{"formula": "short-circuited W(110)/HfO2(001)/W(110) capacitor with a polar Pca2_1 film", "case": "8 cation planes thick, bcc W strained to fit the film, abrupt single-domain model, polarization counted from cubic fluorite, with 1/2 N added for each outermost cation at its top interface, polarized away from the top interface, planes counted from the interface that the polarization points away from", "xc": "r2SCAN+rVV10", "remark": "not checked against measurements", "layer-resolved density of states at EF for cation layer 1 [per eV per cation]": 0.069, "layer-resolved density of states at EF for cation layer 2 [per eV per cation]": 0.0039, "layer-resolved density of states at EF for cation layer 3 [per eV per cation]": 0.00016, "layer-resolved density of states at EF for cation layer 4 [per eV per cation]": 1.5e-05, "layer-resolved density of states at EF for cation layer 5 [per eV per cation]": 5.2e-05, "layer-resolved density of states at EF for cation layer 6 [per eV per cation]": 0.00065}
{"formula": "shorted capacitor of polar (Pca21) Hf0.5Zr0.5O2 (001) on Ti-ended TiN(111) and under Ir(111)", "case": "8 cation planes thick, ordered alloy, rock-salt TiN and fcc Ir strained to fit the film, abrupt single-domain model, polarization counted from cubic fluorite, polarized toward the top interface, planes counted from the interface that the polarization points away from", "xc": "r2SCAN+rVV10", "remark": "not checked against measurements; the top electrode is strained by up to 6.9%", "layer-resolved density of states at EF for cation layer 1 [per eV per cation]": 0.15, "layer-resolved density of states at EF for cation layer 2 [per eV per cation]": 0.0056, "layer-resolved density of states at EF for cation layer 3 [per eV per cation]": 0.00047, "layer-resolved density of states at EF for cation layer 4 [per eV per cation]": 4e-05, "layer-resolved density of states at EF for cation layer 5 [per eV per cation]": 2.8e-05, "layer-resolved density of states at EF for cation layer 6 [per eV per cation]": 0.00041}
{"formula": "short-circuited Ru(0001)/HfO2(111)/Ru(0001) capacitor with a polar Pca2_1 film", "case": "6 cation planes thick, hcp Ru strained to fit the film, abrupt single-domain model, polarization counted from cubic fluorite, with 1 O added for each outermost cation at its top interface, polarized away from the top interface, planes counted from the interface that the polarization points away from", "xc": "r2SCAN+rVV10", "remark": "not checked against measurements", "layer-resolved density of states at EF for cation layer 1 [per eV per cation]": 0.0077, "layer-resolved density of states at EF for cation layer 2 [per eV per cation]": 0.00040, "layer-resolved density of states at EF for cation layer 3 [per eV per cation]": 2.9e-05, "layer-resolved density of states at EF for cation layer 4 [per eV per cation]": 0.00026, "layer-resolved density of states at EF for cation layer 5 [per eV per cation]": 0.0050, "layer-resolved density of states at EF for cation layer 6 [per eV per cation]": 0.11}
{"formula": "short-circuited metal-insulator-metal stack (metal: Pt(111), insulator: wurtzite Al0.67Sc0.33N(0001))", "case": "8 cation planes thick, ordered alloy with zigzag chains of the rarer cation, fcc Pt strained to fit the film, abrupt single-domain model, with Mo in place of the metal of the electrode's first plane at its top interface, polarized toward the top interface, planes counted from the interface that the polarization points away from", "xc": "r2SCAN+rVV10", "remark": "not checked against measurements; an electrode reconstructed", "layer-resolved density of states at EF for cation layer 1 [per eV per cation]": 0.021, "layer-resolved density of states at EF for cation layer 2 [per eV per cation]": 0.0031, "layer-resolved density of states at EF for cation layer 3 [per eV per cation]": 0.00037, "layer-resolved density of states at EF for cation layer 4 [per eV per cation]": 9.4e-05, "layer-resolved density of states at EF for cation layer 5 [per eV per cation]": 0.00022, "layer-resolved density of states at EF for cation layer 6 [per eV per cation]": 0.00094}
{"formula": "short-circuited Ti(0001)/Hf0.5Zr0.5O2(001)/Ti(0001) capacitor with a polar Pca2_1 film", "case": "8 cation planes thick, ordered alloy, hcp Ti strained to fit the film, abrupt single-domain model, polarization counted from cubic fluorite, polarized from bottom to top, with one O moved from the film's outermost layer into the electrode at the top interface, one per 79 Å², neutral cell, planes counted from the interface that the polarization points away from", "xc": "r2SCAN+rVV10", "remark": "not checked against measurements; the film became distorted at an interface", "layer-resolved density of states at EF for cation layer 1 [per eV per cation]": 0.12, "layer-resolved density of states at EF for cation layer 2 [per eV per cation]": 0.0083, "layer-resolved density of states at EF for cation layer 3 [per eV per cation]": 0.00096, "layer-resolved density of states at EF for cation layer 4 [per eV per cation]": 0.00018, "layer-resolved density of states at EF for cation layer 5 [per eV per cation]": 0.00071, "layer-resolved density of states at EF for cation layer 6 [per eV per cation]": 0.011}
{"formula": "short-circuited V(001)/PbZr0.5Ti0.5O3(001)/V(001) capacitor with a tetragonal P4mm film", "case": "17 cation planes thick, ending in PbO, ordered alloy, bcc V strained to fit the film, single domain, planes counted from the interface that the polarization points away from", "xc": "r2SCAN+rVV10", "remark": "not checked against measurements; the electrode is strained by up to 5.3%; an interface reacted", "layer-resolved density of states at EF for cation layer 1 [per eV per cation]": 0.26, "layer-resolved density of states at EF for cation layer 2 [per eV per cation]": 0.028, "layer-resolved density of states at EF for cation layer 3 [per eV per cation]": 0.0047, "layer-resolved density of states at EF for cation layer 4 [per eV per cation]": 0.0013, "layer-resolved density of states at EF for cation layer 5 [per eV per cation]": 0.00011, "layer-resolved density of states at EF for cation layer 6 [per eV per cation]": 4.5e-05}
{"formula": "wurtzite Zn0.67Mg0.33O(0001) sandwiched between short-circuited B-terminated TiB2(0001) electrodes", "case": "8 cation layers, chemically ordered alloy with zigzag chains of the minority cation, AlB2-structured TiB2 strained to fit the film, sharp single-domain model, layers numbered in the direction of the polarization", "xc": "r2SCAN+rVV10", "remark": "not checked against measurements; the electrode is strained by up to 7.3%; an electrode reconstructed", "layer-resolved density of states at EF for cation layer 1 [per eV per cation]": 0.013, "layer-resolved density of states at EF for cation layer 2 [per eV per cation]": 0.0025, "layer-resolved density of states at EF for cation layer 3 [per eV per cation]": 0.0010, "layer-resolved density of states at EF for cation layer 4 [per eV per cation]": 0.00034, "layer-resolved density of states at EF for cation layer 5 [per eV per cation]": 0.00015, "layer-resolved density of states at EF for cation layer 6 [per eV per cation]": 0.00076}
{"formula": "metal–ferroelectric–metal stack (P4mm BaTiO3 (001) film, VN (001) electrodes, short-circuited)", "case": "16 cation planes thick, ending in TiO2 below and BaO above, rock-salt VN strained to fit the film, abrupt single-domain model, polarized toward the top interface, planes counted from the interface that the polarization points away from", "xc": "r2SCAN+rVV10", "remark": "not checked against measurements", "layer-resolved density of states at EF for cation layer 1 [per eV per cation]": 0.62, "layer-resolved density of states at EF for cation layer 2 [per eV per cation]": 0.011, "layer-resolved density of states at EF for cation layer 3 [per eV per cation]": 0.18, "layer-resolved density of states at EF for cation layer 4 [per eV per cation]": 0.0019, "layer-resolved density of states at EF for cation layer 5 [per eV per cation]": 0.10, "layer-resolved density of states at EF for cation layer 6 [per eV per cation]": 0.0011}
{"formula": "a shorted capacitor of tetragonal (P4mm) PbZr0.5Ti0.5O3 (001) between Ir-ended IrAl(001) electrodes", "case": "17 cation planes thick, ending in (Zr,Ti)O2, ordered alloy, CsCl-type IrAl strained to fit the film, abrupt single-domain model, planes counted from the interface that the polarization points away from", "xc": "r2SCAN+rVV10", "remark": "not checked against measurements; the electrode is strained by up to 5.7%", "layer-resolved density of states at EF for cation layer 1 [per eV per cation]": 0.049, "layer-resolved density of states at EF for cation layer 2 [per eV per cation]": 0.0032, "layer-resolved density of states at EF for cation layer 3 [per eV per cation]": 0.0018, "layer-resolved density of states at EF for cation layer 4 [per eV per cation]": 0.00011, "layer-resolved density of states at EF for cation layer 5 [per eV per cation]": 5.5e-05, "layer-resolved density of states at EF for cation layer 6 [per eV per cation]": 4e-06}
{"formula": "short-circuited Ru(0001)/ZrO2(111)/Ru(0001) capacitor with a polar Pca2_1 film", "case": "6 cation planes thick, hcp Ru strained to fit the film, abrupt single-domain model, polarization counted from cubic fluorite, polarized from bottom to top, with one O vacancy just under cation plane 6 from the bottom (by its place in the cubic fluorite), on a site that is threefold in the bulk, one per 46 Å², neutral cell, planes counted from the interface that the polarization points away from", "xc": "r2SCAN+rVV10", "remark": "not checked against measurements", "layer-resolved density of states at EF for cation layer 1 [per eV per cation]": 0.090, "layer-resolved density of states at EF for cation layer 2 [per eV per cation]": 0.0050, "layer-resolved density of states at EF for cation layer 3 [per eV per cation]": 0.00033, "layer-resolved density of states at EF for cation layer 4 [per eV per cation]": 0.00046, "layer-resolved density of states at EF for cation layer 5 [per eV per cation]": 0.0083, "layer-resolved density of states at EF for cation layer 6 [per eV per cation]": 0.12}
{"formula": "short-circuited Cr(001)/PbZr0.5Ti0.5O3(001)/Cr(001) capacitor with a tetragonal P4mm film", "case": "17 cation planes thick, ending in PbO, ordered alloy, bcc Cr strained to fit the film, abrupt single-domain model, planes counted from the interface that the polarization points away from", "xc": "r2SCAN+rVV10", "remark": "not checked against measurements", "layer-resolved density of states at EF for cation layer 1 [per eV per cation]": 0.22, "layer-resolved density of states at EF for cation layer 2 [per eV per cation]": 0.074, "layer-resolved density of states at EF for cation layer 3 [per eV per cation]": 0.024, "layer-resolved density of states at EF for cation layer 4 [per eV per cation]": 0.0054, "layer-resolved density of states at EF for cation layer 5 [per eV per cation]": 0.0031, "layer-resolved density of states at EF for cation layer 6 [per eV per cation]": 0.00047}
{"formula": "short-circuited Pt(001)/BaTiO3(001)/Pt(001) capacitor with a tetragonal P4mm film", "case": "17-cation-plane film, BaO termination, fcc Pt strained to fit the film, abrupt single-domain, full La replacement of the outermost cations at the top interface, P away from the top interface, planes counted from the top interface, which P points away from", "xc": "r2SCAN+rVV10", "remark": "not checked against measurements", "layer-resolved density of states at EF for cation layer 1 [per eV per cation]": 0.043, "layer-resolved density of states at EF for cation layer 2 [per eV per cation]": 0.013, "layer-resolved density of states at EF for cation layer 3 [per eV per cation]": 0.00036, "layer-resolved density of states at EF for cation layer 4 [per eV per cation]": 0.00066, "layer-resolved density of states at EF for cation layer 5 [per eV per cation]": 2.6e-05, "layer-resolved density of states at EF for cation layer 6 [per eV per cation]": 5e-05}
{"formula": "short-circuited W(110)/ZrO2(001)/W(110) capacitor with a polar Pca2_1 film", "case": "8 cation planes thick, bcc W strained to fit the film, abrupt single-domain model, polarization counted from cubic fluorite, with 1/2 O added and 1/2 H added for each outermost cation at its top interface, polarized away from the top interface, planes counted from the interface that the polarization points away from", "xc": "r2SCAN+rVV10", "remark": "not checked against measurements", "layer-resolved density of states at EF for cation layer 1 [per eV per cation]": 0.033, "layer-resolved density of states at EF for cation layer 2 [per eV per cation]": 0.0017, "layer-resolved density of states at EF for cation layer 3 [per eV per cation]": 0.00014, "layer-resolved density of states at EF for cation layer 4 [per eV per cation]": 1.1e-05, "layer-resolved density of states at EF for cation layer 5 [per eV per cation]": 4.9e-05, "layer-resolved density of states at EF for cation layer 6 [per eV per cation]": 0.00056}